{"formula": "rhombohedral AgNa2AsCl6", "sg": "R3", "xc": "r²SCAN+rVV10", "ΔHf [eV/atom]": -1.30}
{"formula": "PdPtZn2", "sg": "P4/mmm", "xc": "DFT-PBEsol", "ΔHf [eV/atom]": -0.58}
{"formula": "cubic SnO", "sg": "P213", "xc": "DFT-HSE06", "ΔHf [eV/atom]": -1.11, "experimental value": "SnO (P4/nmm): formation enthalpy -68.4 kcal/mol (single crystal, 298 K)"}
{"formula": "cubic Pt4PuGe12", "sg": "Im-3", "xc": "DFT-PBEsol", "ΔHf [eV/atom]": -0.34}
{"formula": "ThAgAsO", "sg": "P4/nmm", "xc": "DFT-r2SCAN", "ΔHf [eV/atom]": -2.05}
{"formula": "trigonal In4Rb2O7", "sg": "P-31m", "xc": "DFT-r2SCAN", "ΔHf [eV/atom]": -1.77}
{"formula": "Cs2AlBS4", "sg": "P-1", "xc": "r²SCAN+rVV10", "ΔHf [eV/atom]": -1.26}
{"formula": "hexagonal Ge2Sb2Te5", "sg": "P-3m1", "xc": "r²SCAN+D4", "ΔHf [eV/atom]": -0.07, "experimental value": "formation enthalpy -96.16 kJ/mol (layered tetradymite-like, 298 K, silver-saturated, extrapolated from 455-505 K, EMF of galvanic cells)"}
{"formula": "orthorhombic Rh2PtSrO6", "sg": "Cmmm", "xc": "DFT-r2SCAN", "ΔHf [eV/atom]": -1.34}
{"formula": "trigonal Lu2O2Se", "sg": "P-3m1", "xc": "DFT-HSE06", "ΔHf [eV/atom]": -3.20}
{"formula": "tetragonal RbBr2F", "sg": "P4/mmm", "xc": "r²SCAN+rVV10", "ΔHf [eV/atom]": -1.48}
{"formula": "triclinic AlZn2TeCl5", "sg": "P1", "xc": "r²SCAN+rVV10", "ΔHf [eV/atom]": -1.28}
{"formula": "cubic InPtNa2", "sg": "F-43m", "xc": "DFT-PBE", "ΔHf [eV/atom]": -0.23}
{"formula": "monoclinic ReRhAs2Te2", "sg": "Pc", "xc": "r²SCAN+rVV10", "ΔHf [eV/atom]": -0.35}
{"formula": "cubic PdLi", "sg": "Fd-3m", "xc": "DFT-r2SCAN", "ΔHf [eV/atom]": -0.36}
{"formula": "rhombohedral SnSb4", "sg": "R-3m", "xc": "r²SCAN+rVV10", "ΔHf [eV/atom]": 0.03}
{"formula": "rhombohedral TaLi6KO6", "sg": "R-3m", "xc": "DFT-r2SCAN", "ΔHf [eV/atom]": -2.39}
{"formula": "trigonal Sn2Sb2Po5", "sg": "P-3m1", "xc": "optB86b-vdW", "ΔHf [eV/atom]": -0.10}
{"formula": "trigonal HgCs4S2", "sg": "P3m1", "xc": "r²SCAN+rVV10", "ΔHf [eV/atom]": -1.00}
{"formula": "NiCuZn", "sg": "Imm2", "xc": "DFT-PBEsol", "ΔHf [eV/atom]": -0.13}
{"formula": "WReAl", "sg": "I4mm", "xc": "DFT-r2SCAN", "ΔHf [eV/atom]": -0.18}
{"formula": "MoSi2-type ZnTi2", "sg": "I4/mmm", "xc": "DFT-r2SCAN", "ΔHf [eV/atom]": -0.18}
{"formula": "Ge3TeI2Br2", "sg": "Cm", "xc": "r²SCAN+rVV10", "ΔHf [eV/atom]": -0.31}
{"formula": "rhombohedral VCrIn2O6", "sg": "R3", "xc": "r²SCAN+U", "ΔHf [eV/atom]": -2.15}
{"formula": "tetragonal PtBaS2", "sg": "P4/mbm", "xc": "r²SCAN+rVV10", "ΔHf [eV/atom]": -1.46}
{"formula": "MgZnSi2O6", "sg": "R-3", "xc": "r²SCAN+rVV10", "ΔHf [eV/atom]": -2.73}
{"formula": "TcF3", "sg": "R-3c", "xc": "DFT-r2SCAN", "ΔHf [eV/atom]": -2.12}
{"formula": "RaCd2As2", "sg": "P-3m1", "xc": "r²SCAN+rVV10", "ΔHf [eV/atom]": -0.73}
{"formula": "tetragonal OsMgSc2", "sg": "P4/mmm", "xc": "DFT-r2SCAN", "ΔHf [eV/atom]": -0.37}
{"formula": "orthorhombic ordered Sr0.5Ca0.5NbO3", "sg": "Pmn21", "xc": "DFT-r2SCAN", "ΔHf [eV/atom]": -3.06}
{"formula": "orthorhombic MgCa3Si2", "sg": "Pmn21", "xc": "r²SCAN+rVV10", "ΔHf [eV/atom]": -0.51}
{"formula": "tetragonal RbCsS", "sg": "P4/nmm", "xc": "DFT-PBEsol", "ΔHf [eV/atom]": -1.02}